compound, space group, system, theory, remark, result, lab value
Mg2B25, P-4n2, -, r²SCAN, -, average volume per atom 8 Å^3/atom, -
TaMoN, P4/nmm, at 300 K, r²SCAN, -, cubic anharmonicity of the forces at classical thermal amplitudes as a percentage of the harmonic term 11; four-phonon percentage of the total scattering rate of heat-carrying phonons 8; percentage contribution of tunneling to thermal conductivity 0.00, -
Na4P3, #63, evaluated at temperature T = 300 K, r²SCAN, -, median mean free path of heat carriers 6.8 nm; κ-weighted median phonon speed 2.6 km/s; median lifetime of heat-carrying phonons 2.7 ps, -
Sr5Bi2OS, #123, holes in the valence band, HSE06 + spin-orbit coupling, -, thermoelectric power at 900 K and a carrier density of 1e+18 cm⁻³ 459 μV/K; thermoelectric power at 900 K and a carrier density of 1e+19 cm⁻³ 274 μV/K; thermoelectric power at 900 K and a carrier density of 1e+20 cm⁻³ 103 μV/K, -
α-BaZr(PO4)2, #12, -, r²SCAN, -, Δa/a (%) per 1% ΔV/V 0.64; percent change in lattice parameter b per 1% change in volume 0.08; % change in c per 1% change in cell volume 0.26, -
Mo2C (dimolybdenum carbide), #162, -, r²SCAN, -, ΔV_ZP/V_static 0.46 % of volume; V(300 K) 12.54 Å^3/atom; theoretical density at a temperature of 300 K 9.00 g/cc; static-lattice bulk modulus 310 GPa; bulk modulus (0 K) 304 GPa; bulk modulus (300 K) 301 GPa, "Mo2C (hexagonal close-packed L'3, P63/mmc): density = 9.18 g/cm³ (293 K, experimental); Mo2C (phase not stated): bulk modulus = 307 GPa"
K2GdF5, Pnma, -, HSE, -, electronic part of the relative permittivity (ε_el) 2.08; refractive index 1.44; optical birefringence 0.015; normal-incidence reflectance below the band gap 0.033; electronic polarizability α_e 8.25 Å³ per formula unit, -
SrHCl, P4/nmm, electrons, r2SCAN + spin-orbit coupling, -, thermoelectric power at 900 K and a carrier density of 1e+18 cm⁻³ -563 μV/K; thermoelectric power at 900 K and a carrier density of 1e+19 cm⁻³ -366 μV/K; thermoelectric power at 900 K and a carrier density of 1e+20 cm⁻³ -180 μV/K, -
CuPt2S4, #10, -, r2SCAN + spin-orbit coupling, "The undoped crystal's own electrons and holes change the coefficient by 10 μV/K or more up to 10¹⁹ per cm³ at 600 K and up to 10²⁰ at 900 K, and the second set's often at heavier doping and lower temperature too. Those values, of which some even have their sign reversed, hang on the gap, and on giving electrons and holes the same relaxation time. r2SCAN usually makes a gap too narrow. HSE06 gives these bands a gap of 0.98 eV", 300 K undoped thermopower along the axis of third-highest σ -357 μV/K; 600 K undoped thermopower along the axis of third-highest σ -297 μV/K; 900 K undoped thermopower along the axis of third-highest σ -277 μV/K, -
Ba6AsP3, R3, electrons, r2SCAN + spin-orbit coupling, -, thermoelectric power at 900 K and a carrier density of 1e+18 cm⁻³ -492 μV/K; thermoelectric power at 900 K and a carrier density of 1e+19 cm⁻³ -302 μV/K; thermoelectric power at 900 K and a carrier density of 1e+20 cm⁻³ -137 μV/K; thermoelectric power at 900 K and a carrier density of 1e+21 cm⁻³ -68 μV/K, -
ZnCr2Se2S2, #216, evaluated at temperature T = 300 K, r²SCAN, -, cubic anharmonicity of the forces at classical thermal amplitudes as a percentage of the harmonic term 17; four-phonon percentage of the total scattering rate of heat-carrying phonons 5; percentage contribution of tunneling to thermal conductivity 1, -
Mg3Nb2O8, #12, negative charge carriers (e⁻), HSE06 + spin-orbit coupling, -, thermoelectric power at 600 K and a carrier density of 1e+18 cm⁻³ -785 μV/K; thermoelectric power at 600 K and a carrier density of 1e+19 cm⁻³ -587 μV/K; thermoelectric power at 600 K and a carrier density of 1e+20 cm⁻³ -390 μV/K; thermoelectric power at 600 K and a carrier density of 1e+21 cm⁻³ -202 μV/K, -
MgInAlF6, #149, -, r²SCAN, -, fixed-lattice el-ph contribution to dE_g/dT at 300 K -1.89 meV/K; fixed-lattice el-ph contribution to ΔE_g(ZPR) -613 meV; electron-phonon renormalization of the band gap at 300 K (fixed lattice) -1019 meV, -
LiCeO2, #14, -, r2SCAN+U, without LO-TO splitting, highest-frequency Γ mode without LO–TO splitting 570 1/cm, -
Ag3GeF7, #8, -, r2SCAN + spin-orbit coupling, "The undoped crystal's own electrons and holes change the coefficient by 10 μV/K or more up to 10¹⁹ per cm³ at 900 K, and the second set's often at heavier doping and lower temperature too. Those values hang on the gap, and on giving electrons and holes the same relaxation time. r2SCAN usually makes a gap too narrow. HSE06 gives these bands a gap of 2.51 eV; The holes are so heavy that they may hop rather than move in bands, which the calculation assumes", intrinsic carrier concentration n_i at T = 900 K 2e+17 cm^-3, -
BaGe6N8, #44, -, r²SCAN, -, wavenumber ν̃ of the most intense IR line 716 1/cm; infrared intensity I_IR of the strongest IR-active phonon 3632 km/mol; infrared intensity sum 15124 km/mol; highest infrared-active longitudinal optical mode frequency 933 1/cm, -
B2 ScIr, #221, holes in the valence band, r2SCAN + spin-orbit coupling, "The undoped crystal's own electrons and holes change the coefficient by 10 μV/K or more up to 10²⁰ per cm³ at 300 K, up to 10²¹ at 600 K and up to 10²¹ at 900 K, and the second set's often at heavier doping and lower temperature too. Those values, of which some even have their sign reversed, hang on the overlap, and on giving electrons and holes the same relaxation time. HSE06 gives these bands no gap", maximum power factor per unit relaxation time (PF/τ) at 300 K 2.1 ×10¹⁰ W/(m K² s); maximum power factor per unit relaxation time (PF/τ) at 600 K 10 ×10¹⁰ W/(m K² s); maximum power factor per unit relaxation time (PF/τ) at 900 K 13 ×10¹⁰ W/(m K² s), -
Cr(Se2O5)(HSeO3), #62, -, r2SCAN+U, without LO-TO splitting, highest-frequency Γ mode without LO–TO splitting 3652 1/cm, -
BiFe2InO6, R3, at 600 K, r2SCAN+U, -, phonon frequency below which 50% of the heat is carried 44 1/cm; phonon frequency below which 90% of the heat is carried 188 1/cm, -
MgZn3Se4, P-43m, -, r²SCAN, -, average static dielectric constant 8.8; mean energy ⟨ħω⟩ of the polar phonon modes 32 meV; mean phonon frequency 20 meV, -
moissanite-6H (silicon carbide), -, negative charge carriers (e⁻), HSE06 + spin-orbit coupling, -, maximum power factor per unit relaxation time (PF/τ) at 300 K 16 ×10¹⁰ W/(m K² s); maximum power factor per unit relaxation time (PF/τ) at 600 K 40 ×10¹⁰ W/(m K² s); maximum power factor per unit relaxation time (PF/τ) at 900 K 67 ×10¹⁰ W/(m K² s), -
half-Heusler VCoSn, -, evaluated at temperature T = 600 K, r²SCAN, -, lattice contribution to the thermal conductivity 8.8 W m⁻¹ K⁻¹; k_L (no isotope scattering) 8.9 W m⁻¹ K⁻¹; lattice thermal conductivity at a grain size of 100 nm 6.6 W m⁻¹ K⁻¹; thermal diffusivity due to phonons 3.5 mm²/s; C_V per unit volume 2.54 MJ/(m³ K); heat-capacity-weighted relative anharmonic linewidth (% of phonon frequency) 1.4, -
L12 ScPd3, -, -, r²SCAN, -, "pressure coefficient of the highest-frequency mode 3.6 cm-1/GPa; −d ln ω_max/d ln V 2.79; lowest mode Grüneisen parameter γ_i, excluding modes below 50 cm-1 2.4; bulk modulus 159 GPa", -
Rb2B12H12 (rubidium dodecahydro-closo-dodecaborate), #202, -, r²SCAN, -, ω_max 2595 1/cm; phonon band centre 974 1/cm; equivalent Debye temperature for the first phonon frequency moment 1869 K; max. phononic bandgap width 1450 1/cm; zero-point energy (ZPE) 181.2 meV per atom; c_v at 298 K 0.787 kJ/(kg K), -